Relaxed structures from a DFT study of S on Si's site at the perfect screw dislocation in Si (Fd-3m)

They can include metastable forms and reference structures, such as a clean host or a free molecule. Learned potentials proposed many of the starting structures, and made any amorphous part.

The defect in the dipole's cell (SSi575), relaxed in r2SCAN:
576
Lattice="20.3435 -18.8596 1.9249 19.8426 18.8596 -1.9245 0 0 15.3992" pbc="T T T"
Si 28.893 9.823 -0.945
Si 13.278 8.972 -0.713
Si 26.664 9.068 -0.727
Si 13.278 6.614 -0.64
Si 15.498 9.778 -0.563
Si 24.408 13.01 -0.568
Si 17.77 5.876 -0.467
Si 24.457 5.916 -0.529
Si 19.99 6.681 -0.453
Si 19.975 9.038 -0.495
Si 22.197 9.843 -0.532
Si 15.49 12.138 -0.531
Si 22.185 12.202 -0.48
Si 17.71 12.936 -0.446
Si 17.803 3.522 -0.327
Si 17.682 15.292 -0.312
Si 19.894 16.105 -0.285
Si 13.578 -0.45 0.045
Si 15.747 0.364 -0.035
Si 39.012 0.386 0.022
Si 19.816 18.457 -0.034
Si 5.582 0.439 0.087
Si 31.975 0.373 0.204
Si 24.68 -3.494 0.38
Si 13.509 -2.808 0.358
Si 5.48 2.783 0.361
Si 34.507 3.487 0.431
Si 26.917 -2.697 0.524
Si 29.306 0.527 0.492
Si 11.321 -3.696 0.646
Si 32.276 2.709 0.612
Si 7.715 3.504 0.606
Si 11.308 -6.014 0.724
Si 7.71 5.879 0.696
Si 29.137 -6.666 0.814
Si 30.024 6.687 0.866
Si 9.925 9.016 0.949
Si 30.024 9.044 0.934
Si 9.927 6.65 1.037
Si 9.055 -6.678 1.052
Si 31.324 -5.792 1.094
Si 31.3 -3.355 1.131
Si 12.148 9.799 1.146
Si 27.787 3.663 1.25
Si 27.782 5.989 1.175
Si 25.549 9.851 1.243
Si 12.209 2.677 1.342
Si 14.414 5.843 1.328
Si 25.543 12.216 1.307
Si 6.756 -2.663 1.384
Si 16.636 6.646 1.43
Si 23.336 6.703 1.403
Si 16.625 9.004 1.378
Si 23.322 9.062 1.375
Si 18.846 9.806 1.428
Si 14.362 12.935 1.373
Si 4.536 -3.487 1.507
Si 33.554 -2.736 1.511
Si 25.606 2.78 1.528
Si 14.432 3.485 1.481
Si 21.115 5.902 1.478
Si 18.832 12.162 1.471
Si 21.05 12.967 1.467
Si 10.287 -0.546 1.605
Si 18.932 2.737 1.631
Si 21.147 3.544 1.607
Si 21.017 15.322 1.609
Si 25.661 0.416 1.793
Si 16.801 -0.428 1.946
Si 23.452 -0.381 1.883
Si 33.43 -0.391 1.895
Si 2.171 0.413 1.915
Si 12.41 0.355 1.88
Si 19.012 0.386 1.891
Si 35.671 0.385 1.949
Si 6.666 -0.34 2.032
Si 19.139 -16.122 2.196
Si 21.354 -15.309 2.21
Si 21.299 -3.534 2.196
Si 16.843 -2.78 2.178
Si 23.515 -2.724 2.236
Si 21.34 -12.954 2.336
Si 19.096 -6.695 2.334
Si 21.316 -5.89 2.339
Si 14.627 -3.582 2.287
Si 35.654 2.726 2.297
Si 4.352 3.569 2.286
Si 16.876 -12.213 2.388
Si 23.561 -12.152 2.406
Si 16.876 -9.854 2.43
Si 23.565 -9.794 2.434
Si 19.099 -9.053 2.382
Si 14.637 -5.935 2.421
Si 14.651 -13.009 2.487
Si 25.794 -6.631 2.499
Si 10.153 -2.769 2.514
Si 12.417 -9.077 2.634
Si 25.785 -8.988 2.566
Si 12.42 -6.73 2.636
Si 28.059 -3.501 2.562
Si 31.147 3.548 2.622
Si 28.031 -5.868 2.687
Si 8.812 2.863 2.653
Si 31.152 5.899 2.737
Si 8.704 0.559 2.933
Si 28.864 0.616 2.949
Si 28.894 9.84 2.913
Si 32.482 -6.691 3.035
Si 7.932 -5.861 3.043
Si 11.06 5.845 3.028
Si 28.909 2.92 3.141
Si 13.274 9.004 3.121
Si 26.665 9.077 3.147
Si 7.942 -3.492 3.161
Si 30.254 -2.717 3.166
Si 11.064 3.479 3.174
Si 13.284 6.639 3.203
Si 26.67 6.72 3.155
Si 24.451 5.926 3.326
Si 15.499 9.786 3.282
Si 22.193 9.837 3.315
Si 15.486 12.145 3.31
Si 24.403 12.999 3.272
Si 34.685 -3.566 3.427
Si 24.476 3.569 3.445
Si 17.763 5.871 3.379
Si 19.984 6.676 3.392
Si 19.971 9.034 3.352
Si 22.18 12.195 3.368
Si 17.707 12.942 3.401
Si 3.384 -2.72 3.49
Si 15.575 2.7 3.465
Si 17.793 3.514 3.517
Si 17.68 15.299 3.537
Si 36.904 -2.775 3.55
Si 22.265 2.765 3.553
Si 19.892 16.106 3.569
Si 26.81 -0.326 3.745
Si 3.225 -0.38 3.828
Si 20.144 -0.399 3.833
Si 36.851 -0.423 3.812
Si 15.621 0.358 3.821
Si 22.348 0.413 3.789
Si 19.817 18.456 3.846
Si 13.393 -0.455 3.927
Si 5.394 0.432 3.903
Si 39.061 0.386 3.855
Si 32.513 0.38 3.955
Si 22.483 -16.097 4.108
Si 17.963 -3.563 4.118
Si 20.177 -2.751 4.089
Si 18.028 -15.335 4.159
Si 24.653 -3.486 4.225
Si 13.495 -2.798 4.206
Si 30.407 -0.537 4.223
Si 5.465 2.79 4.211
Si 18.006 -12.98 4.289
Si 24.683 -12.937 4.332
Si 20.227 -12.177 4.272
Si 20.223 -9.82 4.308
Si 22.446 -9.018 4.344
Si 15.762 -6.715 4.333
Si 22.444 -6.658 4.289
Si 17.981 -5.917 4.252
Si 26.874 -2.665 4.337
Si 34.519 3.505 4.283
Si 15.762 -9.071 4.371
Si 24.666 -5.851 4.38
Si 32.298 2.707 4.434
Si 13.543 -12.217 4.459
Si 26.908 -12.158 4.498
Si 13.543 -9.867 4.515
Si 26.91 -9.803 4.506
Si 11.26 -3.517 4.461
Si 7.653 3.677 4.491
Si 11.266 -5.891 4.561
Si 7.667 5.995 4.56
Si 29.14 -9.053 4.747
Si 29.149 -6.695 4.67
Si 30.015 6.685 4.721
Si 9.929 9.011 4.801
Si 30.019 9.042 4.785
Si 9.05 -6.657 4.911
Si 9.921 6.655 4.881
Si 31.397 -6.013 4.973
Si 31.418 -3.691 5.016
Si 12.163 9.752 5.031
Si 27.795 5.925 5.054
Si 25.533 9.873 5.095
Si 6.762 -2.695 5.207
Si 12.22 2.648 5.22
Si 27.795 3.563 5.154
Si 14.411 5.836 5.174
Si 16.622 9.005 5.227
Si 23.315 9.065 5.226
Si 25.528 12.228 5.161
Si 14.379 12.908 5.24
Si 4.539 -3.503 5.348
Si 14.441 3.472 5.334
Si 21.106 5.905 5.327
Si 16.635 6.644 5.281
Si 23.325 6.707 5.255
Si 18.846 9.806 5.278
Si 18.83 12.165 5.322
Si 21.052 12.97 5.318
Si 33.593 -2.802 5.376
Si 25.581 2.791 5.386
Si 8.681 0.527 5.457
Si 18.922 2.738 5.476
Si 21.135 3.549 5.455
Si 21.019 15.328 5.462
Si 6.557 -0.373 5.741
Si 16.803 -0.429 5.746
Si 23.461 -0.373 5.748
Si 19 0.386 5.712
Si 25.675 0.442 5.654
Si 33.666 -0.45 5.768
Si 2.181 0.41 5.816
Si 35.825 0.367 5.81
Si 12.31 0.325 5.874
Si 19.158 -16.123 6.042
Si 21.295 -3.53 6.049
Si 16.834 -2.779 6.018
Si 21.37 -15.317 6.058
Si 14.622 -3.586 6.132
Si 23.51 -2.717 6.091
Si 35.672 2.709 6.134
Si 4.35 3.565 6.143
Si 21.349 -12.961 6.185
Si 16.885 -12.203 6.239
Si 19.102 -9.047 6.234
Si 19.096 -6.691 6.187
Si 21.316 -5.887 6.19
Si 14.663 -12.999 6.345
Si 23.569 -12.161 6.256
Si 16.88 -9.846 6.282
Si 23.563 -9.805 6.282
Si 25.784 -6.666 6.34
Si 14.636 -5.939 6.262
Si 25.79 -9.027 6.409
Si 12.411 -6.717 6.439
Si 28.005 -3.521 6.372
Si 8.818 2.749 6.359
Si 12.409 -9.073 6.458
Si 28.008 -5.886 6.521
Si 10.163 -2.878 6.509
Si 31.124 3.498 6.465
Si 31.136 5.867 6.578
Si 30.37 -0.599 6.694
Si 10.271 -0.573 6.781
Si 28.889 9.833 6.762
Si 32.514 -6.762 6.944
Si 7.915 -5.855 6.903
Si 30.255 -2.914 6.864
Si 11.043 5.836 6.873
Si 7.912 -3.491 7.04
Si 11.031 3.471 6.997
Si 26.651 6.744 6.981
Si 13.284 8.956 6.986
Si 26.655 9.089 6.983
Si 28.908 2.782 7.07
Si 13.281 6.602 7.059
Si 15.499 9.773 7.141
Si 24.407 13.007 7.135
Si 17.77 5.877 7.233
Si 24.442 5.931 7.176
Si 19.991 6.68 7.248
Si 19.973 9.038 7.206
Si 22.196 9.841 7.169
Si 15.49 12.133 7.178
Si 22.182 12.201 7.222
Si 34.711 -3.596 7.294
Si 3.396 -2.723 7.337
Si 15.593 2.71 7.325
Si 24.458 3.575 7.305
Si 17.709 12.934 7.26
Si 36.916 -2.785 7.415
Si 22.248 2.768 7.402
Si 17.806 3.522 7.375
Si 17.675 15.29 7.403
Si 19.887 16.103 7.426
Si 32.384 0.318 7.63
Si 22.297 0.415 7.63
Si 3.34 -0.381 7.7
Si 13.585 -0.448 7.746
Si 20.093 -0.401 7.679
Si 26.639 -0.384 7.684
Si 36.872 -0.437 7.714
Si 15.757 0.368 7.665
Si 39.054 0.384 7.732
Si 19.797 18.452 7.702
Si 5.572 0.434 7.792
Si 20.16 -2.752 7.937
Si 28.745 0.547 7.906
Si 22.48 -16.097 7.971
Si 18.037 -15.336 8.002
Si 17.948 -3.561 7.965
Si 18.012 -12.982 8.136
Si 20.229 -12.181 8.118
Si 22.434 -6.67 8.137
Si 17.969 -5.917 8.102
Si 24.637 -3.516 8.071
Si 13.511 -2.805 8.058
Si 5.475 2.778 8.063
Si 34.519 3.476 8.113
Si 24.683 -12.94 8.192
Si 20.221 -9.826 8.156
Si 15.753 -9.074 8.222
Si 22.442 -9.026 8.191
Si 15.749 -6.718 8.185
Si 24.656 -5.875 8.222
Si 26.854 -2.711 8.197
Si 32.302 2.652 8.24
Si 13.525 -12.217 8.306
Si 11.323 -3.692 8.347
Si 7.711 3.497 8.307
Si 26.9 -12.145 8.397
Si 13.524 -9.853 8.361
Si 26.903 -9.797 8.382
Si 11.308 -6.01 8.426
Si 7.705 5.87 8.396
Si 29.139 -6.7 8.509
Si 29.14 -9.059 8.596
Si 30.016 6.683 8.565
Si 30.022 9.041 8.635
Si 9.922 6.636 8.737
Si 9.921 8.997 8.651
Si 9.054 -6.67 8.755
Si 31.373 -5.978 8.82
Si 31.394 -3.632 8.835
Si 27.769 6.005 8.884
Si 12.158 9.738 8.869
Si 12.209 2.677 9.044
Si 27.763 3.683 8.961
Si 14.413 5.845 9.035
Si 25.547 9.853 8.958
Si 25.542 12.218 9.014
Si 6.754 -2.664 9.086
Si 16.637 6.644 9.133
Si 23.334 6.705 9.116
Si 16.624 9.001 9.083
Si 23.321 9.064 9.081
Si 18.846 9.804 9.131
Si 14.359 12.915 9.094
Si 4.534 -3.489 9.21
Si 33.578 -2.814 9.217
Si 25.579 2.789 9.23
Si 14.432 3.486 9.185
Si 21.115 5.902 9.185
Si 18.83 12.161 9.177
Si 21.049 12.966 9.171
Si 10.289 -0.544 9.304
Si 18.934 2.737 9.338
Si 21.148 3.544 9.322
Si 21.014 15.32 9.316
Si 25.512 0.427 9.542
Si 33.48 -0.468 9.559
Si 23.348 -0.384 9.612
Si 2.156 0.407 9.636
Si 12.414 0.355 9.58
Si 19.018 0.387 9.61
Si 35.69 0.355 9.64
Si 16.805 -0.426 9.655
Si 6.664 -0.341 9.735
Si 19.149 -16.124 9.898
Si 21.36 -15.312 9.912
Si 21.278 -3.543 9.894
Si 16.844 -2.779 9.882
Si 23.485 -2.73 9.931
Si 21.341 -12.957 10.037
Si 19.088 -6.701 10.033
Si 21.306 -5.898 10.037
Si 14.629 -3.582 9.989
Si 35.644 2.702 9.988
Si 4.346 3.563 9.99
Si 16.879 -12.217 10.084
Si 23.559 -12.16 10.106
Si 16.874 -9.859 10.129
Si 23.557 -9.804 10.133
Si 19.096 -9.058 10.081
Si 14.637 -5.937 10.122
Si 14.655 -13.019 10.18
Si 25.776 -6.655 10.191
Si 28.009 -3.54 10.225
Si 10.154 -2.766 10.215
Si 12.415 -9.08 10.334
Si 25.777 -9.006 10.263
Si 12.42 -6.731 10.336
Si 31.158 3.49 10.273
Si 28.01 -5.901 10.369
Si 28.776 0.548 10.356
Si 8.81 2.863 10.354
Si 31.153 5.856 10.413
Si 8.705 0.558 10.632
Si 28.895 9.838 10.613
Si 7.931 -5.857 10.746
Si 30.263 -2.916 10.714
Si 11.059 5.843 10.733
Si 32.502 -6.777 10.772
Si 28.929 2.835 10.785
Si 7.943 -3.49 10.862
Si 11.062 3.478 10.876
Si 13.283 6.632 10.92
Si 26.681 6.703 10.879
Si 13.274 8.995 10.852
Si 26.67 9.067 10.859
Si 24.457 5.922 11.037
Si 15.499 9.781 10.991
Si 22.193 9.836 11.019
Si 15.486 12.139 11.025
Si 24.404 13 10.975
Si 17.763 5.869 11.083
Si 19.984 6.675 11.097
Si 19.972 9.032 11.055
Si 22.182 12.194 11.069
Si 17.705 12.942 11.108
Si 34.67 -3.582 11.162
Si 3.382 -2.721 11.194
Si 15.575 2.699 11.169
Si 17.793 3.512 11.223
Si 24.493 3.564 11.17
Si 17.67 15.299 11.248
Si 36.883 -2.782 11.27
Si 22.278 2.762 11.268
Si 19.885 16.107 11.274
Si 30.416 -0.69 11.412
Si 26.801 -0.36 11.399
Si 3.225 -0.381 11.538
Si 15.622 0.358 11.527
Si 13.393 -0.456 11.629
Si 20.149 -0.398 11.567
Si 36.751 -0.436 11.575
Si 5.394 0.433 11.608
Si 22.355 0.413 11.552
Si 32.469 0.356 11.6
Si 38.991 0.373 11.591
Si 19.8 18.457 11.553
Si 22.475 -16.102 11.815
Si 17.966 -3.564 11.822
Si 20.181 -2.752 11.799
Si 18.018 -15.348 11.856
Si 24.629 -3.507 11.904
Si 13.496 -2.799 11.907
Si 5.465 2.791 11.914
Si 18 -12.99 11.987
Si 24.676 -12.944 12.035
Si 20.22 -12.186 11.972
Si 20.216 -9.828 12.008
Si 22.438 -9.028 12.043
Si 15.761 -6.72 12.034
Si 22.432 -6.67 11.986
Si 17.98 -5.92 11.954
Si 26.843 -2.698 12.015
Si 34.506 3.488 11.975
Si 13.538 -12.234 12.15
Si 15.759 -9.078 12.07
Si 24.652 -5.869 12.072
Si 32.283 2.691 12.116
Si 26.902 -12.168 12.199
Si 13.54 -9.88 12.211
Si 26.9 -9.815 12.205
Si 11.261 -3.518 12.161
Si 7.653 3.679 12.193
Si 11.267 -5.892 12.261
Si 7.666 5.998 12.262
Si 29.13 -9.07 12.444
Si 29.121 -6.717 12.364
Si 30.028 6.662 12.405
Si 9.924 9.019 12.505
Si 30.023 9.025 12.476
Si 9.05 -6.659 12.611
Si 9.92 6.661 12.584
Si 31.371 -6.055 12.67
Si 31.388 -3.74 12.657
Si 12.148 9.786 12.747
Si 27.833 5.851 12.752
Si 25.536 9.871 12.797
Si 6.765 -2.694 12.906
Si 12.218 2.647 12.921
Si 27.875 3.457 12.863
Si 14.412 5.832 12.883
Si 16.625 9.001 12.93
Si 23.318 9.063 12.928
Si 25.531 12.226 12.862
Si 14.365 12.925 12.942
Si 4.542 -3.503 13.048
Si 14.439 3.469 13.039
Si 21.11 5.903 13.031
Si 16.634 6.641 12.983
Si 23.329 6.704 12.961
Si 18.847 9.805 12.978
Si 18.835 12.164 13.021
Si 21.056 12.971 13.017
Si 33.522 -2.797 13.093
Si 25.636 2.759 13.093
Si 8.685 0.529 13.155
Si 18.927 2.736 13.18
Si 21.141 3.547 13.163
Si 21.025 15.328 13.157
Si 6.564 -0.372 13.44
Si 18.998 0.385 13.43
Si 25.849 0.423 13.413
S 29.657 -0.834 13.477
Si 16.802 -0.432 13.455
Si 23.575 -0.371 13.482
Si 2.17 0.412 13.519
Si 33.332 -0.461 13.593
Si 12.306 0.324 13.574
Si 35.594 0.333 13.574
Si 16.836 -2.781 13.721
Si 19.133 -16.134 13.751
Si 21.351 -15.328 13.761
Si 14.623 -3.588 13.833
Si 21.316 -3.525 13.754
Si 23.54 -2.717 13.798
Si 35.621 2.69 13.848
Si 4.349 3.569 13.844
Si 21.337 -12.971 13.887
Si 16.878 -12.21 13.936
Si 19.101 -9.049 13.934
Si 19.101 -6.69 13.889
Si 21.323 -5.884 13.892
Si 14.657 -13.011 14.039
Si 23.558 -12.172 13.957
Si 16.879 -9.851 13.982
Si 23.551 -9.818 13.983
Si 25.757 -6.689 14.037
Si 14.636 -5.942 13.962
Si 27.922 -3.587 14.05
Si 25.777 -9.044 14.108
Si 12.411 -6.723 14.137
Si 8.82 2.751 14.059
Si 12.41 -9.079 14.154
Si 27.977 -5.931 14.223
Si 10.163 -2.879 14.208
Si 31.165 3.527 14.174
Si 31.155 5.885 14.275
Si 30.123 -2.837 14.357
Si 10.269 -0.574 14.481
Si 7.916 -5.857 14.602
Si 11.043 5.842 14.574
Si 32.485 -6.711 14.669
Si 7.913 -3.492 14.739
Si 11.031 3.475 14.697
Si 26.672 6.714 14.664
Si 29.015 2.71 14.822
Si 34.676 -3.578 15
Si 3.401 -2.72 15.033
Si 15.591 2.705 15.024
Si 24.487 3.558 14.997
Si 36.89 -2.777 15.117
Si 22.271 2.761 15.099
Si 22.347 0.408 15.329
Si 3.353 -0.377 15.39
Si 20.126 -0.4 15.38
Si 27.035 -0.357 15.433
Si 36.807 -0.427 15.408
Si 20.174 -2.751 15.639
Si 22.476 -16.095 15.671
Si 18.002 -15.355 15.706
Si 17.959 -3.558 15.666
Si 17.994 -12.995 15.837
Si 20.217 -12.187 15.819
Si 22.446 -6.661 15.84
Si 17.975 -5.914 15.802
Si 24.685 -12.935 15.893
Si 20.22 -9.828 15.857
Si 15.759 -9.069 15.921
Si 22.443 -9.022 15.893
Si 15.754 -6.713 15.884
Si 24.672 -5.859 15.927
Si 13.538 -12.206 16.004
Si 26.903 -12.133 16.098
Si 13.532 -9.846 16.059
Si 26.907 -9.782 16.085
Si 29.146 -9.033 16.3
